{"formula": "free-standing (001) slab of tetragonal (P42/nmc) HfO₂ with 6 cation layers", "case": "hkl in the 3.6 × 3.6 × 5.2 Å cell setting, 2 H₂O/25 Å² adsorbed on each face", "xc": "r2SCAN+rVV10", "remark": "not checked against measurements; the film left that phase as it relaxed, and what it became depends on the search", "average net cation charge from Bader analysis in cation layer 1 from the surface, mean of both surfaces [e]": 2.64, "average net cation charge from Bader analysis in cation layer 2 from the surface, mean of both surfaces [e]": 2.65, "average net cation charge from Bader analysis in cation layer 3 from the surface, mean of both surfaces [e]": 2.65}
{"formula": "free-standing rock-salt (Fm-3m) MgO(100) slab with 8 cation layers", "case": "4 adsorbed HF per face in a 2×2 cell (35 Å²)", "xc": "r2SCAN+rVV10", "remark": "not checked against measurements", "average net cation charge from Bader analysis in cation layer 1 from the surface, mean of both surfaces [e]": 1.69, "average net cation charge from Bader analysis in cation layer 2 from the surface, mean of both surfaces [e]": 1.68, "average net cation charge from Bader analysis in cation layer 3 from the surface, mean of both surfaces [e]": 1.67, "average net cation charge from Bader analysis in cation layer 4 from the surface, mean of both surfaces [e]": 1.67}